First-principles data

Crystal  Space group  System  Method  Remark  Result
free-standing ZrO₂ slab (parent phase: monoclinic P21/c, orientation: (-101), cation layers: 16)  -  bare  PBEsol on r2SCAN+rVV10 geometries  not checked against measurements  surface energy (mean of both faces) 1.34 J m⁻²; energy above the bulk monoclinic (P21/c) polymorph 184.9 meV per cation; vacuum-level difference ΔE_vac between the two sides (absolute value) 0.00 eV
LaCl₃(10-10) surface  -  reaction La* + 3 Cl* + 3 Hhfac(g) → La vacancy + La(hfac)3(g) + 3 HCl(g) at a top La atom (originally bonded to 8 Cl), 1.96 nm² cell  RPBE//r2SCAN+rVV10  r2SCAN+rVV10 missed its lab check on which materials etch  net reaction energy per atom removed 1.38 eV
amorphous In-Zn oxide (In:Zn = 1:1)  -  Zn atom (bonded to 4 O; 3.97 Å from the defect) at interstitial H (charge -1; as H on metal; nearest metals In at 2.0 Å, In at 2.0 Å, Zn at 2.8 Å, In at 2.9 Å and In at 3.8 Å)  r2SCAN meta-GGA  not checked against measurements; a learned potential made the glass; usually not the lowest form at this charge; without the cell's charged background, about 0.2 eV higher per unit of positive charge; with the core hole its sign may differ  initial-state Zn 1s core-level binding energy shift relative to the Zn average in the defect-free film 0.26 eV; Zn 1s binding energy shift in the initial-state approximation, relative to the same atom without the defect 0.07 eV
the gas-phase reaction CoCp2 + H2O → CoCp(OH) + CpH  -  -  transition-state theory on r2SCAN-D4//PBE0-D3(BJ)  not checked against measurements; the saddle lies below the separated products; a ground state's spin is unsure; the products need a change of spin; the barrier from the reactants' complex may be much higher  log10 of the reaction frequency per molecule (s⁻¹) in 100 Pa of co-reactant at 200 °C -8.0; log10 of the reaction frequency per molecule (s⁻¹) in 100 Pa of co-reactant at 300 °C -6.1; log10 of the reaction frequency per molecule (s⁻¹) in 100 Pa of co-reactant at 400 °C -4.7
a-Al₂O₃ slab with 7.2 surface OH per nm²  -  reaction [C5H5N]* + Mo(CO)6 → [C5H5N]Mo(CO)5* + CO at a full inhibitor layer of pyridine (bound by pyridine → pyridine*; 0.9 per nm²), 1.11 nm² cell, gas at 10 Pa  transition-state theory on HSE06-D3(BJ)//r2SCAN+rVV10  not checked against measurements; a product has no bond to the surface, and might desorb; from a constrained structure, not a true saddle; one patch of a glass that a learned potential made; other bonds change too; the slab has a lower form; with estimated vibrations  common logarithm of the net per-site reaction rate in s⁻¹ at 150 °C, competition from other reactions ignored -18.5; common logarithm of the net per-site reaction rate in s⁻¹ at 250 °C, competition from other reactions ignored -15.0; common logarithm of the net per-site reaction rate in s⁻¹ at 350 °C, competition from other reactions ignored -12.6
amorphous Si₃N₄ with areal densities of 4.3 × 10¹⁴ NH₂/cm² and 4.3 × 10¹⁴ NH/cm²  -  Hf atom (in HfI3; bonded to 3 I, and to 3 N of the surface) of reacted HfI4 (split into HfI3 (on N) and I (on Si)), coverage 0.86 per nm²  PBEsol ΔSCF on r2SCAN+rVV10 geometries  not checked against measurements; one small patch, and a learned potential made the glass; the surface is metastable, as it has a lower form; other products may be lower; less sure for a transition metal in a compound  Hf 4f7/2 binding energy shift relative to Hf bonded to 4 I in gas-phase HfI₄ -3.00 eV
Mg-substituted m-phase ZrO₂ (P21/c) with a Mg cation fraction of 3.12% and a compensating O-vacancy fraction of 1.56%  -  clamped to the polar phase's (111) plane at 0% biaxial strain, in its own lowest orientation, one quasi-random Zr31MgO63 cell  r2SCAN+rVV10  not checked against measurements; the monoclinic phase is strongly distorted  film energy relative to the polar orthorhombic phase (Pca2_1) film 41.0 meV per formula unit
MoO(OH)Cl2 adsorbed on Mo(110)  -  -  rev-vdW-DF2  -  net atoms-in-molecules (AIM) charge of the adsorbate -2.09 e; Δφ on adsorption at 1.12 nm² per adsorbate -0.57 eV; highest harmonic wavenumber of the adsorbate 3599 cm⁻¹
subsurface interstitial P under the Ni-terminated δ-Ni2Si(100) surface  -  axes b < a < c, 1.9 P atoms/nm², most stable site up to 2.15 Å deep  r2SCAN+rVV10 on rescaled rev-vdW-DF2 geometries  the same calculation in rev-vdW-DF2 missed its lab check on pure metals; a host atom moved far off its site  ΔE vs. P(ads) 1.14 eV
tetragonal (P42/nmc) HfO2 with Al on 3.12% of the cation sites and F on 1.56% of the anion sites  -  stress-free, one quasi-random Hf31AlO63F cell  r2SCAN+rVV10  the tetragonal cell is distorted, and is tetragonal only on average; the atoms moved further after the cell was relaxed, which leaves some stress  cell volume per cation 32.95 Å³
reaction NiCp(NO)* → Ni(NO)* + (Cp)* on Ni/Si-terminated NiSi(111)  -  -  harmonic transition-state theory on optB88-vdW//rev-vdW-DF2  the same calculation in rev-vdW-DF2 missed its lab check on barriers; DFT didn't follow the whole path  log10 kf(200 °C) in s⁻¹ 0.5; log10 kf(300 °C) in s⁻¹ 2.6; log10 kf(400 °C) in s⁻¹ 4.1; log₁₀(k_−1/s⁻¹), reverse step, per site with θ = 1 for each reacting adsorbate, T = 300 °C -0.7; base-10 logarithm of the reactive sticking coefficient at 300 °C 0.0
low-density amorphous InGaZnO₄ (5.53 g/cm³)  -  Zn atom (bonded to 5 O; 2.37 Å from the defect) at interstitial H (charge +1; as a hydroxyl; nearest metals Zn at 2.3 Å, Zn at 2.4 Å, In at 2.5 Å, Ga at 2.7 Å and Ga at 3.4 Å)  r2SCAN meta-GGA  not checked against measurements; a learned potential made the glass; without the cell's charged background, about 0.2 eV higher per unit of positive charge; with the core hole its sign may differ  initial-state Zn 1s core-level binding energy shift relative to the Zn average in the defect-free film 0.39 eV; Zn 1s binding energy shift in the initial-state approximation, relative to the same atom without the defect 0.01 eV
IrF₂ on Ir(111)  -  -  optB88-vdW//rev-vdW-DF2  the same calculation in rev-vdW-DF2 missed its lab check  ΔEf (vs. Ir(s), HF(g), H₂(g)) 1.08 eV
anatase TiO2  I41/amd  Fe on Ti's site, charge 0, spin 2, about D2d symmetry, nucleus: O with 3 Ti at 1.88 to 2.01 Å, 4.27 Å from the atom with the most spin, mean of 4 alike  PBEsol on HSE06 geometries  -  Fermi contact hyperfine coupling a_iso of ¹⁷O -0.02 MHz; ¹⁷O anisotropic HFCC A_aniso (A∥ = A_iso + 2A_aniso) -0.27 MHz; ¹⁷O NQCC -0.89 MHz; Voronoi spin population of the atom 0.005 electrons
Cl atom elimination from GaCl(AsH₃) upon gas-phase electron capture to leave the Ga(AsH₃)⁻ anion  -  -  B2GP-PLYP-D3(BJ)//ωB97X-D3(BJ)  not checked against measurements  thermochemical threshold Eth(0 K) 4.35 eV
2H-MoSe₂  -  point defect Hᵢ, with the pure elements as reservoirs  r2SCAN+rVV10 with HSE06 band edges  not checked against measurements  energy of defect formation with the Fermi level at the gap centre 0.88 eV; thermodynamically stable charge state at EF = E_VBM + Eg/2 1 e